Ce-alloyed polar Pca2₁ Hf0.5Zr0.5O2 with Ce on 6.25% of cation sites, ε_biax = 0%, (001) film, one Hf15Zr15Ce2O64 SQS, monodomain, axes: 1 long, 3 along P (P = 0 in fluorite); LDA (remark: not checked against measurements); elastic constant C11: 401 GPa; elastic constant C22: 399 GPa; elastic constant C33: 382 GPa; elastic constant C23: 139 GPa; elastic constant C13: 134 GPa; elastic constant C12: 168 GPa
w-GaN:Y with Y at 8.33% of cation sites, (0001) film, ε_xx = ε_yy = -2%, single SQS cell (Ga44Y4N48), single ferroelectric domain; LDA (remark: not checked against measurements); elastic constant C11: 348 GPa; elastic constant C12: 163 GPa; elastic constant C13: 125 GPa; elastic constant C33: 374 GPa; elastic constant C44: 78 GPa
polar orthorhombic (Pca21) ZrO2 with Mg on 3.12% of the cation sites and compensating vacancies on 1.56% of the O sites, (001) film at +1% biaxial strain, one quasi-random Zr31MgO63 cell, single domain, axis 1 the long one and 3 along the polarization as counted from fluorite; PBEsol (remark: not checked against measurements); elastic constant C11: 301 GPa; elastic constant C22: 352 GPa; elastic constant C33: 346 GPa; elastic constant C23: 113 GPa; elastic constant C13: 92 GPa; elastic constant C12: 108 GPa
Ca/O co-substituted wurtzite Al0.67Sc0.33N (8.33% of cation sites Ca, 8.33% of anion sites O), zero pressure, one Al28Sc16Ca4N44O4 SQS, single-domain state; LDA (remark: not checked against measurements); elastic constant C11: 268 GPa; elastic constant C12: 153 GPa; elastic constant C13: 136 GPa; elastic constant C33: 179 GPa; elastic constant C44: 90 GPa
arsenic-substituted Al0.75Sc0.25N in the wurtzite structure at an anion-site concentration of 2.08%, zero pressure, one Al36Sc12N47As SQS, single-domain state; r²SCAN+rVV10 (remark: not checked against measurements); elastic constant C11: 324 GPa; elastic constant C12: 148 GPa; elastic constant C13: 124 GPa; elastic constant C33: 252 GPa; elastic constant C44: 103 GPa
Pca2₁ ZrO2 with 3.12% Zn on cation sites, compensated by vacancies on 1.56% of O sites, ε_biax = +2%, (111) film, one Zr31ZnO63 SQS, monodomain, axes: 1 long, 3 along P (P = 0 in fluorite); PBEsol (remark: not checked against measurements); elastic constant C11: 264 GPa; elastic constant C22: 343 GPa; elastic constant C33: 349 GPa; elastic constant C23: 112 GPa; elastic constant C13: 77 GPa; elastic constant C12: 96 GPa
wurtzite AlN with Zn on 4.17% of the cation sites and O on 4.17% of the anion sites, stress-free, one quasi-random Al46Zn2N46O2 cell, single domain; r²SCAN+rVV10 (remark: not checked against measurements); elastic constant C11: 394 GPa; elastic constant C12: 138 GPa; elastic constant C13: 107 GPa; elastic constant C33: 377 GPa; elastic constant C44: 117 GPa
polar orthorhombic (Pca21) ZrO2 with Ce on 25% of the cation sites, stress-free, one quasi-random Zr24Ce8O64 cell, single domain, axis 1 the long one and 3 along the polarization as counted from fluorite; PBEsol (remark: not checked against measurements; the polar phase is strongly distorted); elastic constant C11: 282 GPa; elastic constant C22: 377 GPa; elastic constant C33: 383 GPa; elastic constant C23: 144 GPa; elastic constant C13: 113 GPa; elastic constant C12: 120 GPa
polar orthorhombic (Pca21) Hf0.5Zr0.5O2 with Ti on 6.25% of the cation sites, (111) film at -3% biaxial strain, one quasi-random Hf15Zr15Ti2O64 cell, single domain, axis 1 the long one and 3 along the polarization as counted from fluorite; PBEsol (remark: not checked against measurements); elastic constant C11: 437 GPa; elastic constant C22: 402 GPa; elastic constant C33: 368 GPa; elastic constant C23: 136 GPa; elastic constant C13: 141 GPa; elastic constant C12: 188 GPa
polar orthorhombic (Pca21) ZrO2 with Y on 12.5% of the cation sites and compensating vacancies on 3.12% of the O sites, with the dopants filling adjacent cation planes in turn, normal to the polar phase's b axis, stress-free, Zr28Y4O62 cell, single domain, axis 1 the long one and 3 along the polarization as counted from fluorite; LDA (remark: not checked against measurements; the polar phase is strongly distorted); elastic constant C11: 291 GPa; elastic constant C22: 403 GPa; elastic constant C33: 385 GPa; elastic constant C23: 132 GPa; elastic constant C13: 85 GPa; elastic constant C12: 118 GPa
w-Al0.75Sc0.25N:B with B at 8.33% of cation sites, zero pressure, one Al32Sc12B4N48 SQS, single-domain state; r²SCAN+rVV10 (remark: not checked against measurements); elastic constant C11: 304 GPa; elastic constant C12: 140 GPa; elastic constant C13: 123 GPa; elastic constant C33: 244 GPa; elastic constant C44: 101 GPa
wurtzite AlN alloyed with Zn and Hf at 16.7% and 16.7% of the cation sites, respectively, (0001) film, ε_xx = ε_yy = +1%, single SQS cell (Al32Zn8Hf8N48), single ferroelectric domain; LDA (remark: not checked against measurements); elastic constant C11: 308 GPa; elastic constant C12: 141 GPa; elastic constant C13: 129 GPa; elastic constant C33: 230 GPa; elastic constant C44: 96 GPa